First-principles data

At the r²SCAN level, Sr$_4$Zn$_3$Al [Pmm2] shows a shear modulus of 12.7 GPa, a Young's modulus of 33.0 GPa, a Poisson ratio of 0.30, a density of 3.74 g/cm³, a hydrostatic bulk modulus of 27.6 GPa and a universal anisotropy index of 0.89. According to r2SCAN+rVV10, Ba2GaSbN [P21/m] has an interband ε2 (0.5 eV) of 6.6, an interband ε2 (0.75 eV) of 4.7, an interband ε2 (1 eV) of 5.4, an interband ε2 (1.25 eV) of 6.1, an interband ε2 (1.5 eV) of 4.5 and an interband ε2 (2 eV) of 6.4. At the r²SCAN level, Sc$_4$IrIn$_3$ [P4/mmm] shows a mean Bader charge (Sc) of 1.38 e, a mean Bader charge (Ir) of -1.98 e and a mean Bader charge (In) of -1.18 e. At the r2SCAN+rVV10 level, Rb2Cd2Po2S [C2/m] shows a nearest neighbours (Cd–S) of 2.49 Å, a nearest neighbours (Cd–Po) of 2.94 Å and a nearest neighbours (Rb–S) of 3.26 Å. At the r²SCAN level, Mo$_4$Mn$_3$ [P6/mmm] shows an interband ε2 (0.5 eV) of 121, an interband ε2 (0.75 eV) of 82, an interband ε2 (1 eV) of 70, an interband ε2 (1.25 eV) of 56, an interband ε2 (1.5 eV) of 43 and an interband ε2 (2 eV) of 32. At the r²SCAN level, ZrTiW [Imma] shows a shear modulus of 35.5 GPa, a Young's modulus of 99.0 GPa, a Poisson ratio of 0.39, a density of 9.61 g/cm³, a hydrostatic bulk modulus of 154 GPa and a universal anisotropy index of 1.5. At the HSE06 level, Rb3Th2NpN6 [C2/m] shows a calculated band gap of 2.12 eV. At the r2SCAN+rVV10 shifted to the HSE06 gap level, Rb$_3$Sc$_3$TiSe$_8$ [R$\bar{3}$m] shows a calculated onset above band gap of 0.07 eV, an onset of direct absorption at 10 per μm of 2.34 eV, a direct absorption at 589 nm of 6.4 per μm and an efficiency of an ideal solar cell 0.5 μm thick by direct absorption of 30.0 %. According to r2SCAN+rVV10, C$_{12}$H$_8$N$_2$O$_4$Se [C2/c] has a mean electron effective mass of 4.10 m_e. At the r²SCAN level, Ac2MgRuO6 [Fm-3m] shows a net magnetic moment of 0.20 μB/atom. According to r²SCAN, Sr2Re6S11 [R-3c] has a mean Bader basin volume (Sr) of 19.6 Å³, a mean Bader basin volume (Re) of 13.4 Å³ and a mean Bader basin volume (S) of 23.8 Å³. At the r²SCAN level, Ti$_2$Nb$_4$C$_3$P$_3$ [C2/c] shows an electrons per atom (filled shells, Ti 3d) of 2.9, a band centre from the Fermi level (filled shells, Ti 3d) of -3.09 eV, an electrons per atom (filled shells, Nb 4d) of 4.1, an electrons per atom (filled shells, C 2p) of 3.3, a band centre from the Fermi level (filled shells, C 2p) of -4.29 eV and an electrons per atom (filled shells, P 3p) of 3.7.